Calculated properties

a-InZnO (In:Zn = 2:1), O atom (bonded to 2 In and 1 Zn at 1.99 to 2.18 Å), no defects, quench #1 | LAK on r2SCAN geometries (remark: such values missed their lab check; a learned potential made the glass) | quadrupole coupling C_Q of ¹⁷O: -3.29 MHz
a-In–Ga–Zn–O with cation ratio In:Ga:Zn = 4:2:3, O atom (bonded to 2 In and 1 Ga at 1.80 to 2.24 Å), no defects, quench #3 | r2SCAN with semicore states (remark: such values missed their lab check; a learned potential made the glass) | quadrupole coupling C_Q of ¹⁷O: 4.92 MHz
amorphous InGaZnO4, O atom (bonded to 1 Ga and 3 Zn at 1.87 to 2.19 Å), defect-free, quenched sample 8 | LAK on r2SCAN geometries (remark: such values missed their lab check; a learned potential made the glass) | quadrupole coupling C_Q of ¹⁷O: 3.34 MHz
a-In–Ga–Zn–O with cation ratio In:Ga:Zn = 1:3:2, O atom (bonded to 3 Ga and 1 Zn; to 3 Ga without the defect; 3.72 Å from the defect) at interstitial H (charge -1; as a hydroxyl; nearest metals Zn at 2.2 Å, Ga at 2.5 Å, Ga at 2.7 Å, In at 2.8 Å and Ga at 3.0 Å) | HSE06 on r2SCAN geometries (remark: such values missed their lab check; a learned potential made the glass; it may ionize in a larger cell; metals trap two of the electrons, and in HSE06 such forms are almost never as stable as charge +1; includes a lasting rearrangement of the glass) | quadrupole coupling C_Q of ¹⁷O: 3.95 MHz
amorphous In-Ga-Zn oxide (In:Ga:Zn = 2:2:1), O atom (bonded to 2 In and 1 Ga at 1.86 to 2.15 Å), defect-free, quenched sample 1 | r2SCAN with semicore states (remark: such values missed their lab check; a learned potential made the glass) | quadrupole coupling C_Q of ¹⁷O: 2.77 MHz
a-In–Ga–Zn–O with cation ratio In:Ga:Zn = 5:1:3, O atom (bonded to 4 In; 2.63 Å from the defect) at interstitial H (charge -1; as H on metal; nearest metals In at 1.8 Å, In at 2.3 Å, In at 2.4 Å, Zn at 2.7 Å and In at 3.4 Å) | DFT-r2SCAN (remark: such values missed their lab check; a learned potential made the glass; usually not the lowest form at this charge; includes a lasting rearrangement of the glass) | quadrupole coupling C_Q of ¹⁷O: -1.33 MHz | field-gradient asymmetry η: 0.87
amorphous In-Ga-Zn oxide (In:Ga:Zn = 3:1:2), O atom (bonded to 3 In and 1 Zn; 3.22 Å from the defect) at interstitial H (charge -1; as H on metal; nearest metals In at 1.7 Å, In at 3.1 Å, In at 3.3 Å, Ga at 3.6 Å and Zn at 3.7 Å) | LAK on r2SCAN geometries (remark: such values missed their lab check; a learned potential made the glass; usually not the lowest form at this charge; the sign means little, as η is near 1) | quadrupole coupling C_Q of ¹⁷O: 2.49 MHz
a-GaZnO (Ga:Zn = 1:2), O atom (bonded to 4 Zn at 1.91 to 2.03 Å), no defects, quench #2 | DFT-r2SCAN (remark: such values missed their lab check; a learned potential made the glass) | quadrupole coupling C_Q of ¹⁷O: 1.28 MHz | field-gradient asymmetry η: 0.87